Bi2S2Se in R-3m, #166 by rev-vdW-DF2 -> calculated smallest direct gap 0.608 eV
tetragonal zinc phosphide, pressure: 20 GPa by r2SCAN -> mh* (harmonic average over directions) 0.252 mₑ
Pt2NiAgCo8 in P2/m, #10, at the lattice parameters of Pt2NiAgCu8 by HSE06 -> calculated VBM–CBM gap 0.0 eV
CoRu2Pd in P4/mmm, #123 by PBEsol (remark: without LO-TO splitting) -> top zone-centre optical mode 238 1/cm
SnAl2O4 in Cmcm by r2SCAN -> calculated smallest direct gap 2.130 eV
CoPt12Ni3 in P4/mmm by MACE-MPA-0 (machine-learned potential) -> lowest optical-branch frequency at the BZ center (negative for an imaginary mode) 46.71 1/cm
ScCu2Zn in Fm-3m by PET-MAD-S 1.6 (machine-learned potential) -> ΔEf -0.3 eV atom⁻¹
Mg4Co8Al3Si in Pm-3m, #221, at the lattice parameters of Mg4Rh8Al3Si by OFR2 (remark: doubtful) -> density of states within about 0.4 eV of the Fermi energy 0.839 states/eV per atom
Cu2Al in I4/mmm, #139 by PBEsol -> density of states within about 0.2 eV of the Fermi energy 0.239 states/eV per atom, mean Fermi speed 10.31 10⁵ m/s, G_VRH 44.05 GPa, modulus of elasticity (Hill average) 120.1 GPa, single-crystal elastic constant C11 160.0 GPa, single-crystal elastic constant C12 153.3 GPa
NaLiHfF6 in P312 by OFR2 -> calculated VBM–CBM gap 7.9 eV
Na2TeCl4Br2 in I4/mmm, #139 by HSE06 -> volume 30 A^3/atom
K8NaLi3As4 in Imm2, #44, at the lattice parameters of K8NaLi3P4 by HSE06 -> calculated VBM–CBM gap 1.1 eV
ruthenium tetroxide in C2/c, #15 by HSE06+D3(BJ) -> calculated VBM–CBM gap 3.5 eV
BiCuO2 in R-3m by HSE06 (remark: without LO-TO splitting) -> top zone-centre optical mode 626 1/cm
C12H10Cl2ZnN2O4 in P-1, #2, +3% [100] uniaxial strain by DD-PBE0 -> calculated smallest direct gap 5.614 eV
Pb2SSe, 2D sheet, both in-plane lattice constants changed by +1.6% by HSEsol (remark: doubtful) -> ionization energy 4.9 eV
ZrTiMn2Co2 in Imm2, #44 by PBEsol -> density of states within about 0.4 eV of the Fermi energy 1.222 states/eV per atom, electron spin polarization in an energy window around EF -4.10 %, maximum site-projected spin moment 0.719 μB, E − E(P-4m2 ordering) -12.28 meV atom⁻¹
NbIrAgAl in P4_2/mmc, #131 by r2SCAN -> volume 16 A^3/atom
MnRh2Al4 in P4/mmm, #123 by r2SCAN+rVV10 -> ΔEf -0.8 eV atom⁻¹
Ti2AlC MAX phase, -2% [0001] uniaxial strain by SevenNet-l3i5 (machine-learned potential) -> E_strain 3.863 meV atom⁻¹, stress along the uniaxial loading direction (positive for tension) -4.443 GPa
Pt6GeSi2 in Fmmm, #69, +0.8% (001) biaxial strain by r2SCAN -> density of states within about 0.2 eV of the Fermi energy 0.247 states/eV per atom, E_strain 2.609 meV atom⁻¹, average of the two in-plane principal stresses (tension taken as positive) 3.367 GPa
CH4N2O in P-42_1m, #113, pressure: 3 GPa by r2SCAN+rVV10 -> mh* (harmonic average over directions) 4.267 mₑ
SnGe2SSe5 in Cm, #8, +1.6% (001) biaxial strain by PET-OMat-S+D3(BJ) (machine-learned potential) -> volume 23 A^3/atom
Nb2Pd3Pt3 in Pmmm, #47 by SevenNet-0 (machine-learned potential) -> ΔEf -0.6 eV atom⁻¹
YVNO in P4/mmm, #123 by HSE06 -> volume 12 A^3/atom
Y2FeC2 in C2/m, #12, +3% (001) biaxial strain by PET-OMat-S (machine-learned potential) -> E_strain 19.44 meV atom⁻¹, average of the two in-plane principal stresses (tension taken as positive) 6.311 GPa
Ti2NbGe2 in P4/mbm, #127 by MACE-MPA-0 (machine-learned potential) -> lowest optical-branch frequency at the BZ center (negative for an imaginary mode) 108.6 1/cm
Pt3SSe5 in P31m, #157 by HSE06+D3(BJ) (remark: doubtful: it relaxed to a cell whose proportions differ from the given one's by over 8%) -> volume 19 A^3/atom
Na2CuSbS4 in Amm2, #38, +1.5% (001) biaxial strain by PBEsol (remark: doubtful) -> density of states within about 0.2 eV of the Fermi energy 0.675 states/eV per atom, E_strain 0.987 meV atom⁻¹
BaReF6 in R-3, #148 by SevenNet-l3i5 (machine-learned potential) -> volume 24 A^3/atom
Zr2TaNi4Si4 in Imm2, #44 by MACE-MPA-0 (machine-learned potential) (remark: without LO-TO splitting) -> top zone-centre optical mode 380 1/cm
Hf3TiPt6 in Amm2, #38, +0.5% (001) biaxial strain by PET-OMat-S (machine-learned potential) -> E_strain 0.883 meV atom⁻¹, average of the two in-plane principal stresses (tension taken as positive) 1.615 GPa